Computed values

Q: What does harmonic transition-state theory on rev-vdW-DF2 give for the reaction Rh(MeCp)(chd)* → Rh(cyclo[CH2CHCHCHCHCH])(MeCp)* + H* on Rh(111) precovered with 10.2 H per nm² (1.57 nm² cell, chd: 1,3-cyclohexadiene) (remark: this method missed its lab check on clean surfaces' barriers; may be too fast, as any rise to the separated fragments isn't counted)?
A: The log10 k_fwd (s⁻¹) at 200 °C is 6.0, the log10 k_fwd (s⁻¹) at 300 °C is 7.2 and the log10 k_fwd (s⁻¹) at 400 °C is 8.0.

Task: estimate the r2SCAN+rVV10 result for B2H6 adsorbed on hydroxylated monoclinic HfO2(001), with 7.6 bridging OH per nm² (coverage 0.95 per nm², intact) (remark: at best metastable, as a reacted form is lower in r2SCAN+rVV10).
Answer: net charge of the adsorbed species by Bader partitioning 0.01 e and ΔE_vac on adsorption -0.17 eV

Task: estimate the RPBE on r2SCAN geometries result for In in solid solution in titanium disilicide in Cmcm, no. 63 (rich limits from the elemental reference phases or the onset of spontaneous vacancy formation, neglecting secondary compound phases) (remark: not checked against measurements; a lower, disordered structure isn't counted; this route is in doubt).
Answer: Ti-rich equilibrium activation enthalpy of interstitial diffusion, with its most stable site as the zero of energy 6.79 eV and Si-rich equilibrium activation enthalpy of interstitial diffusion, with its most stable site as the zero of energy 6.10 eV

Task: estimate the DD-PBE0 result for the Cl_O defect in a-In-Zn-O (In/Zn = 1/3) (O site with nearest neighbors before doping at 2.08, 2.11, 2.35 Å (In) and 2.15 Å (Zn), E_C − E_F = 0, energies referred to ½Cl₂ and ½O₂) (remark: a learned potential made the glass; not checked against measurements; one site in one model; includes a lasting rearrangement of the glass).
Answer: formation energy of the defect in the +1 charge state 1.63 eV

Task: estimate the r2SCAN result for an O atom (bonded to 4 In; 3.91 Å from the defect) at interstitial H (charge -1; as H on metal; nearest metals In at 1.9 Å, In at 2.0 Å, Zn at 2.3 Å, Zn at 2.8 Å and In at 3.2 Å) in amorphous phase of In-Ga-Zn-O with 3:1:2 cation stoichiometry (remark: such values missed their lab check; a learned potential made the glass; usually not the lowest form at this charge).
Answer: ¹⁷O C_Q 4.41 MHz and η (EFG) 0.28

Q: What does r2SCAN + harmonic transition-state theory give for a Si dangling bond (backed by two Si and one Ge, a centre of the Pb family) near the interface of SiO2 on Si0.5Ge0.5(001) strained to Si (0.9 Å into the Si0.5Ge0.5 from interface 1, total charge 0, reaction: Si-H → bare Si + H in a nearby bond) (remark: one path at one site in one model; more than one step, with one saddle converged; the products have a lower arrangement; only H's modes are counted; no tunnelling; the same calculation in HSE06 missed its lab check)?
A: The kinetic isotope effect on the reverse rate constant, k_H/k_D, at 125 °C is 1.9 and the kinetic isotope effect on the reverse rate constant, k_H/k_D, at 400 °C is 1.6.

Q: What does HISS give for a Ga interstitial in 3C-gallium phosphide (M_tot = 0 μ_B at q = +1, M_tot = 1 μ_B at q = 0) (remark: one charge is never the lowest (negative U); one vibration describes it poorly; from an extrapolated curve; such values missed their lab check)?
A: The dimensionless Huang–Rhys coupling constant S for the defect relaxing in charge state 0 from its charge +1 geometry is 61.

Q: What does HSE06 on r2SCAN geometries give for a Ga atom (bonded to 4 O; 3.03 Å from the defect) at interstitial H (charge -1; as a hydroxyl; nearest metals Ga at 2.6 Å, In at 2.7 Å, In at 2.7 Å, In at 2.8 Å and Ga at 3.0 Å) in amorphous In-Ga oxide (In:Ga = 2:1) (remark: such values missed their lab check; a learned potential made the glass; it may ionize in a larger cell; metals trap two of the electrons, and in HSE06 such forms are almost never as stable as charge +1; the sign means little, as η is near 1)?
A: The nuclear quadrupole coupling constant C_Q of ⁷¹Ga is 9.6 MHz.

Task: estimate the r2SCAN ΔSCF on r2SCAN+rVV10 geometries result for an O atom (bonded to N, and to Si of the surface) of intact adsorbed N2O on clean (0001) surface of β-Si₃N₄ (surface coverage 0.67 nm⁻²) (remark: its lab check passed, but had no case like this; the surface is metastable, as it has a lower form; less sure, as electrons probably drifted into a level that the hole pulls down).
Answer: O 1s binding energy (referenced to the vacuum level of the adsorbate-free surface, calibrated to one measured line) 538.71 eV

Task: estimate the r2SCAN result for an O atom (bonded to 3 Ga at 1.85 to 1.89 Å) in gallium zinc oxide (amorphous, 2 Ga per 1 Zn) (undefected host, quenched structure no. 6) (remark: such values missed their lab check; a learned potential made the glass).
Answer: ¹⁷O C_Q 5.86 MHz and η (EFG) 0.16

Q: What does LDA give for B4 GaN with 4.17% As occupancy of the anion site (σ = 0, Ga₄₈N₄₆As₂ supercell) (remark: not checked against measurements)?
A: The static k value perpendicular to the c-axis at fixed strain is 10.24 and the clamped static relative permittivity along the c axis is 11.67.

Q: What does r2SCAN+rVV10 with HSE06 band edges give for interstitial Mn in cristobalite-like GeSe2 in I-42d (remark: a lower state may be missing; less sure for a partly filled d or f shell; a charge may not be stable)?
A: The transition level ε(−2/−3) measured from the VBM is 2.31 eV and the transition level ε(−2/−3) measured down from the CBM is 0.06 eV.